DFT results

r2SCAN+rVV10 gives CsCuZnS2 (cesium copper zinc sulfide) (space group Cmme, orthorhombic) a S 3p orbital occupancy per atom of 5.2 and a centroid of the occupied S 3p PDOS (E_VBM = 0) of -2.84 eV.
r2SCAN+U predicts that BaTmCo4O7 (barium thulium cobalt oxide) (space group P1, triclinic) has a Ba 5p orbital occupancy per atom of 5.9, a centroid of the occupied Ba 5p PDOS (E_VBM = 0) of -12.08 eV, a Tm 5d orbital occupancy per atom of 1.2, a centroid of the occupied Tm 5d PDOS (E_VBM = 0) of -3.70 eV, a Co 3d orbital occupancy per atom of 7.1 and a centroid of the occupied Co 3d PDOS (E_VBM = 0) of -3.27 eV.
r²SCAN predicts that TlZnScF6 (space group Imma) has a Tl 6s orbital occupancy per atom of 1.9, a centroid of the occupied Tl 6s PDOS (E_VBM = 0) of -2.35 eV, a Tl 6p orbital occupancy per atom of 0.3, a centroid of the occupied Tl 6p PDOS (E_VBM = 0) of -2.68 eV, a Zn 3d orbital occupancy per atom of 10 and a centroid of the occupied Zn 3d PDOS (E_VBM = 0) of -2.77 eV.
r²SCAN gives Ni6Zn2B (space group Fm-3m) a Ni 3d orbital occupancy per atom of 8.9, a DOS-weighted average of E − E_F over occupied Ni 3d states of -1.75 eV, a Zn 3d orbital occupancy per atom of 10, a DOS-weighted average of E − E_F over occupied Zn 3d states of -6.94 eV, a B 2p orbital occupancy per atom of 2.8 and a DOS-weighted average of E − E_F over occupied B 2p states of -4.76 eV.
r²SCAN predicts that Ta4GeC2Sb (space group P-6m2, hexagonal) has a C 2p orbital occupancy per atom of 3.3, a DOS-weighted average of E − E_F over occupied C 2p states of -5.23 eV, a Sb 5s orbital occupancy per atom of 1.5, a DOS-weighted average of E − E_F over occupied Sb 5s states of -10.66 eV, a Sb 5p orbital occupancy per atom of 3.5 and a DOS-weighted average of E − E_F over occupied Sb 5p states of -4.39 eV.
r2SCAN+rVV10 gives La2PSe (space group Pmmn) a La 5d orbital occupancy per atom of 2.0, a La 4f orbital occupancy per atom of 0.2, a DOS-weighted average of E − E_F over occupied La 4f states of -2.46 eV, a P 3p orbital occupancy per atom of 3.8, a DOS-weighted average of E − E_F over occupied P 3p states of -2.63 eV and a Se 4p orbital occupancy per atom of 4.5.
r²SCAN gives YZr4S8 (yttrium zirconium sulfide) (space group R-3m, rhombohedral) an Y 4d orbital occupancy per atom of 1.9, a Zr 4d orbital occupancy per atom of 2.8, a S 3p orbital occupancy per atom of 4.6 and a DOS-weighted average of E − E_F over occupied S 3p states of -4.17 eV.
r2SCAN+rVV10 predicts that Pd2PtBi6 intermetallic (space group P-31m, trigonal) has a Pd 4d orbital occupancy per atom of 9.3, a DOS-weighted average of E − E_F over occupied Pd 4d states of -3.53 eV, a Pt 5d orbital occupancy per atom of 9.0, a DOS-weighted average of E − E_F over occupied Pt 5d states of -3.43 eV, a Bi 6s orbital occupancy per atom of 1.8 and a DOS-weighted average of E − E_F over occupied Bi 6s states of -10.94 eV.